Calculated properties

## Ti2WCo (P4/mmm, tetragonal), neutral vacancy on the Ti sublattice (V_{Ti}), 32-atom cell
DFT (PBEsol) results
density of states within about 0.4 eV of the Fermi energy: 0.906 states/eV per atom
spin polarization near the Fermi level: -0.14 %
maximum local spin moment: 0.080 Bohr magnetons

## zinc-blende CdTe (F-43m, cubic), W on the Cd site (W_{Cd}), 1 in 16
DFT (PBEsol) results
remark: doubtful
ΔE_sub: 4.64 eV

## Mn2ZrGe2 (I4/mmm), (100) surface, 7.5 Å film
PBEsol+DMFT results
largest long-lived d-shell local moment in the paramagnetic state: 3.609 Bohr magnetons
largest unscreened (instantaneous) d-shell local moment: 3.737 Bohr magnetons

## MgCeSn2 (I-42m, tetragonal), (101)-oriented surface, 13.5 Å film
DFT (PBEsol) results
work function: 3.90 eV

## TaIr2 (I4_1/amd, tetragonal), (001)-oriented surface, 12.0 Å film
hybrid DFT (HSE06) results
remark: doubtful: it includes the strain energy of another functional's geometry
specific surface energy: 3.46 J m-2

## Mg6Ir2Rh (P-3m1, trigonal), (10-10)-oriented surface, 7.8 Å film
vdW-DF2 results
density of states within about 0.2 eV of the Fermi energy: 0.387 states/eV per atom

## TaCuZn2 (P4/mmm), (110) surface, 3.9 Å film
DFT (r2SCAN) results
average nearest-neighbor distance: 2.557 angstrom
slab thickness between the outermost nuclei: 2.288 angstrom
shortest interatomic distance: 2.521 angstrom

## L12 VCo3, Ag on the Co site (Ag_{Co}), 1 in 24
hybrid DFT (HSE06) results
ΔE_sub: 1.99 eV

## Mg8Pt2Ni (C2/m), (110) surface, 4.3 Å film
DFT (r2SCAN) results
specific surface energy: 1.04 J m-2

## MgScNi (Cmcm, orthorhombic), (001)-oriented surface, 9.4 Å film
HSEsol results
work function: 3.47 eV

## HfZrCu2Sn4 (P4mm), neutral Zr vacancy, 32-atom cell, from the pure elements
DFT (PBEsol) results
formation energy E_f: 2.49 eV

## cubic AlN (F-43m, cubic), Na on the Al site (Na_{Al}), 1 in 27
r2SCAN+rVV10 results
ΔE_sub: 7.37 eV